compound  space group  case  theory  remark  specific surface energy [J m-2]
Pb5S3Se2  I4/mmm  (110) surface, 6.0 Å film  HSE06  -  0.1
PtAu2  P-3m1  (11-20) slab, 5.7 Å film  r²SCAN  -  1.4
Ti6CSb2  Fm-3m  (101) slab, 19.1 Å film  HSE06  doubtful: it includes the strain energy of another functional's geometry  1.4
Zr2IrPtSi2  Pmn2_1  (100) slab, 5.8 Å film  HSE06  doubtful: it includes the strain energy of another functional's geometry  2.6